Simulation summary

HSE06 on r²SCAN geometries gives an O atom (bonded to 4 Zn; 3.45 Å from the defect) at an O vacancy holding two H (charge +2; as one H on metal and a hydroxyl; the missing O was bonded to 1 In, 1 Ga and 2 Zn; nearest metals Ga at 1.8 Å, Zn at 2.1 Å, In at 2.3 Å, Zn at 2.5 Å and Zn at 3.3 Å) in amorphous InGaZnO4 (cooled at 270 K/ps) (remark: such values missed their lab check; a learned potential made the glass) a ¹⁷O C_Q of 4.23 MHz.